TM gives MgZn3Se4 (magnesium zinc selenide) [Pmm2, #25] an effective mass of electrons of 0.14 m0.

DFT-PBEsol predicts that CsBeP [P-6m2] has an effective mass of electrons of 0.33 m0.

DFT-r2SCAN predicts that K2LaBiSe4 [P2/m] (remark: doubtful: two programs disagree under PBEsol) has an effective mass of electrons of 0.37 m0.

r²SCAN+SOC predicts that Be4Zn2S3Se3 [P3m1, #156] has an effective mass of electrons of 0.43 m0.

DFT-PBEsol gives Mg2Cd2Se3S [P1, #1] an effective mass of electrons of 0.13 m0.

DFT-HSE06 gives Mg2GeSiAs4 [I-4, #82] (remark: doubtful) an effective mass of electrons of 0.55 m0.

DFT-PBEsol gives Rb2LaBiSe4 (rubidium lanthanum bismuth selenide) [P2/m, #10] (remark: doubtful) an effective mass of electrons of 0.33 m0.

LAK predicts that ScInN2 [R3m] has an effective mass of electrons of 0.25 m0.

r²SCAN+D3(BJ) gives Li2TeI6 [P-31m, #162] (remark: doubtful) an effective mass of electrons of 0.63 m0.

r²SCAN+D3(BJ)-ATM predicts that GaAlS2Se [Cm, #8] (remark: doubtful) has an effective mass of electrons of 0.27 m0.

DFT (LDA) gives Zn6SnO8 [Fm-3m] an effective mass of electrons of 0.20 m0.

HSEsol gives CoSnCl5F [P1, #1] an effective mass of electrons of 0.62 m0.

TASK gives CdHgZnSe3 (cadmium mercury zinc selenide) [P3m1, #156] an effective mass of electrons of 0.10 m0.

DFT-PBEsol predicts that ScGaAl2N4 (scandium gallium aluminum nitride) [Pmm2, #25] has an effective mass of electrons of 0.51 m0.

DFT-PBEsol predicts that Cd5ZnSeS3Te2 [Cm, #8] has an effective mass of electrons of 0.08 m0.

DFT-PBEsol predicts that Ba3STe2 [I4/mmm, #139] has an effective mass of electrons of 0.36 m0.

r²SCAN+D3(BJ) predicts that In4SiGe3O14 [P1, #1] (remark: doubtful: the cell isn't fully relaxed) has an effective mass of electrons of 0.29 m0.

DFT (LDA) gives manganese hexafluorozirconate (MnZrF6) [R-3, #148] (remark: doubtful) an effective mass of electrons of 1.68 m0.

DFT-r2SCAN predicts that CsCdClBr2 [P21/m, #11] has an effective mass of electrons of 0.43 m0.

DFT-r2SCAN gives BeSnPAs [Cc, #9] an effective mass of electrons of 0.32 m0.

rev-vdW-DF2 gives MoWO6 (molybdenum tungsten oxide) [P4/n, #85] (remark: doubtful) an effective mass of electrons of 0.26 m0.

MS-B86bl predicts that BaPb3Ga4O10 [P1] has an effective mass of electrons of 0.91 m0.

optB86b-vdW predicts that LiAgCdSiSe3Te [P1] has an effective mass of electrons of 0.15 m0.

DFT-PBEsol gives MgCu2SiSTe3 [Cm, #8] an effective mass of electrons of 0.15 m0.

DFT-r2SCAN gives HfPdPb intermetallic [F-43m, #216] an effective mass of electrons of 0.51 m0.

DFT-r2SCAN gives CsInO2 (cesium indium oxide) [R-3m, #166] an effective mass of electrons of 0.31 m0.

WC gives KAlSbH [R3m, #160] an effective mass of electrons of 0.34 m0.

DFT-PBEsol predicts that Cs2AuScH6 (cesium gold scandium hydride) [Cm, #8] has an effective mass of electrons of 1.19 m0.

DFT-PBEsol predicts that Na2CaSnCl6 (sodium calcium tin chloride) [R3, #146] has an effective mass of electrons of 1.48 m0.

DFT-r2SCAN gives LiAgAl2Te2Se2 [C2, #5] an effective mass of electrons of 0.21 m0.

DFT-PBEsol predicts that Ba2Ca2P2O [I4/mmm, #139] has an effective mass of electrons of 0.16 m0.

DFT-PBEsol predicts that Mg2TiSnO6 (magnesium titanium tin oxide) [R3, #146] has an effective mass of electrons of 0.78 m0.